Crystal	Space group	Case	Method	Electron work function [eV]
Sr2Au3As	Fmmm	(131) surface	r²SCAN	3.33
(103)-oriented Ir2USi2 surface	I4/mmm, #139	-	r²SCAN	4.04
(100)-oriented Al3ZnLa surface	I4mm, #107	-	r²SCAN	3.93
(001)-oriented Al4RhCaSi2 surface	P4/mmm, #123	-	r²SCAN	2.95